Formula	Symmetry	System	Functional	Remark	Result
a-InGaZnO4 (cooling rate 270 K/ps)	-	In atom (neighbours O at 2.10, 2.16, 2.22, 2.23, 2.24 and 2.27 Å; nearest metal Zn at 3.09 Å; 5.0 Å from the defect) at an O vacancy (charge +1; the missing O was bonded to 2 In, 1 Ga and 1 Zn; nearest metals Ga at 1.9 Å, Zn at 2.0 Å, In at 2.2 Å, In at 2.3 Å and In at 3.7 Å)	HSE06 on r2SCAN geometries	not checked against measurements; a learned potential made the glass; it may ionize in a larger cell; this method's Ga and In couplings were 30 to 70% too small in two measured radicals; the isotropic part lacks core polarization; this form is never the stable one in HSE06	¹¹⁵In hyperfine tensor average (A_xx + A_yy + A_zz)/3 246 MHz; smallest-magnitude principal value of the ¹¹⁵In hyperfine tensor 242 MHz; intermediate-magnitude principal value of the ¹¹⁵In hyperfine tensor 243 MHz; principal hyperfine parameter A_ii of ¹¹⁵In (largest in magnitude) 254 MHz
amorphous In-Ga-Zn oxide (In:Ga:Zn = 2:1:1)	-	In atom (with a share of the trapped electrons; neighbours O at 2.16, 2.21, 2.22 and 2.34 Å; nearest metal In at 2.83 Å; 3.59 Å from the defect) at interstitial H (charge -1; as a hydroxyl; nearest metals Zn at 2.3 Å, In at 2.6 Å, In at 2.7 Å, In at 3.0 Å and In at 3.0 Å)	r2SCAN meta-GGA	a learned potential made the glass; it may ionize in a larger cell; metals trap two of the electrons, and in HSE06 such forms are almost never as stable as charge +1	change in s-orbital occupation in the atomic sphere relative to the same atom in the defect-free structure 0.16
Al2O3(0001) (α phase, clean surface)	-	Si atom (bonded to H and 3 C) of intact adsorbed SiHMe3, adsorption density 0.73 nm⁻²	PBEsol ΔSCF on r2SCAN+rVV10 geometries	not checked against measurements; at best metastable, as a reacted form is lower	core-level Si 2p3/2 binding-energy shift (relative to Si bonded to H and 3 C in gaseous SiHMe3) 0.29 eV
cubic Sc2O3	Ia-3, cubic	P-on-O substitution (PO)	HSE06 hybrid DFT	the host's gap may be too narrow; not checked against measurements	(3+/+) thermodynamic transition level above the valence band edge 2.74 eV; (3+/+) thermodynamic transition level below the conduction band edge 2.98 eV; (+/−) thermodynamic transition level above the valence band edge 3.62 eV; (+/−) thermodynamic transition level below the conduction band edge 2.09 eV
fcc Cu(111) / melt-quenched TiN (≈ 10 Å) / fcc Cu(111) trilayer	-	minimum energy among 3 small samples, stack listed from the bottom, parallel close-packed rows, electrodes aligned with each other	r2SCAN meta-GGA	a learned potential made the glass	net Bader charge per unit area of the lower Cu -1.1 e/nm²; net Bader charge per unit area of the TiN 2.5 e/nm²; areal Bader charge density of the top Cu -1.4 e/nm²
amorphous indium zinc oxide with an atomic In:Zn ratio of 1:3	-	O atom (bonded to 1 In and 3 Zn; 3.64 Å from the defect) at interstitial H (charge -1; as a hydroxyl; nearest metals Zn at 2.3 Å, Zn at 2.4 Å, Zn at 2.5 Å, Zn at 2.7 Å and Zn at 2.9 Å)	HSE06 on r2SCAN geometries	such values missed their lab check; a learned potential made the glass; it may ionize in a larger cell; metals trap two of the electrons, and in HSE06 such forms are almost never as stable as charge +1; includes a lasting rearrangement of the glass	¹⁷O quadrupole coupling constant (C_Q) -2.60 MHz
HfZrO4	Pc	Ga on Hf's site, net spin 0 μB at charge -1 and 1 μB at charge -2	HISS	one charge is never the lowest (negative U); the host also self-traps holes; such values missed their lab check	emission FWHM at 0 K for hole capture in charge state -2 0.53 eV
the reaction SiClF* → SiF* + Cl* on Si-terminated Mo3Si(110)	-	-	rev-vdW-DF2	not checked against measurements	reaction energy with each species adsorbed separately 0.10 eV
the reaction 1/2 [RhCl(CO)2]2(g) + 1/6 B2H6(g) → Rh(s) + 1/3 BCl3(g) + 2 CO(g) + 1/2 H2(g)	-	-	optB88-vdW//rev-vdW-DF2	this method missed its lab check, putting depositions too far uphill	ΔE_rxn (electronic) 1.14 eV; free energy change of the reaction at 200 °C, 1 bar of each gas -0.43 eV; free energy change of the reaction at 300 °C, 1 bar of each gas -0.72 eV; free energy change of the reaction at 400 °C, 1 bar of each gas -1.01 eV
amorphous In-Ga oxide (In:Ga = 1:1)	-	In atom (bonded to 6 O; 2.72 Å from the defect) at interstitial H (charge +1; as a hydroxyl; nearest metals Ga at 2.5 Å, Ga at 2.6 Å, In at 2.7 Å, In at 3.0 Å and In at 3.0 Å)	HSE06 on r2SCAN geometries	such values missed their lab check, which had only other elements; a learned potential made the glass	C_Q(¹¹⁵In) -109 MHz
aqueous conversion of [Mn(C3H4N2)(H2O)5]²⁺ (octahedral, sextet, ligand bound by 1 ring N, protonated at ring N) to [Mn(C3H4N2)(H2O)4]²⁺ (trigonal bipyramidal, sextet, ligand bound by 1 ring N, protonated at ring N)	-	balanced by liquid water; ligand, in any protonation state: imidazole	ωB97M-V/SMD//B3LYP-D4 with no outer waters	not checked against measurements	standard Gibbs energy difference (products − reactants) at 25 °C 10.8 kJ/mol
surface dissociation step H2(ad) → 2 H(ad) on ruthenium(10-15) with a pre-existing oxygen coverage of 11.8 atoms per nm²	-	1.35 nm² surface supercell	r2SCAN+rVV10//rev-vdW-DF2	the same calculation in rev-vdW-DF2 missed its lab check on clean surfaces' barriers; the search may have missed a lower arrangement of the layer; no saddle, and the path may rise further; the top lies below the separated reactants or products	E_a along the proposed path (from the adsorbed reactant) 0.10 eV; maximum energy along the proposed path relative to the separately adsorbed products -0.10 eV; highest energy on the proposed pathway, relative to the vapour-phase reactant -0.46 eV
vacant O site near the boundary between non-crystalline HfO2 and non-crystalline In2O3	-	1.0 Å into the amorphous HfO2 from interface 1, total charge 0, reaction: the O vacancy + H2 → 2 H on its cations	r2SCAN meta-GGA	one path at one site in one model; an end point may not be fully relaxed; may include a change elsewhere in the stack; more than one step, with one saddle converged; not checked against measurements	E_TS − E_IS 0.18 eV
reaction [MoO2(OH)2(H2O)] + C6H6O3 ⇌ [MoO2(C6H5O3)(OH)(H2O)] + H2O in aqueous solution	-	ligand, in any protonation state: maltolate	r2SCAN-D4/SMD//B3LYP-D4 with no outer waters	not checked against measurements, and ωB97M-V/SMD's mean absolute error on binding constants is 8.1 log units	decimal logarithm of the equilibrium constant K at 25 °C 6.7
amorphous SiO2 with 4.1 OH per 100 Å² of surface	-	butylsilane adsorbed, 1.45 nm² surface unit cell	transition-state theory on ωB97M-V//r2SCAN+rVV10	not checked against measurements; one patch of a glass that a learned potential made; the slab has a lower form	activation energy for molecular desorption from the Arrhenius equation at 250 °C 0.66 eV; 150 °C rate constant for desorption as the intact molecule, as log10(k/s⁻¹) 9.5; 250 °C rate constant for desorption as the intact molecule, as log10(k/s⁻¹) 11.0; 350 °C rate constant for desorption as the intact molecule, as log10(k/s⁻¹) 12.0; 450 °C rate constant for desorption as the intact molecule, as log10(k/s⁻¹) 12.7
the reaction CH2N* → CH2* + N* on Al-terminated Al3Ti(110)	-	-	rev-vdW-DF2	this method missed its lab check	energy barrier for the surface reaction from the adsorbed initial state 1.13 eV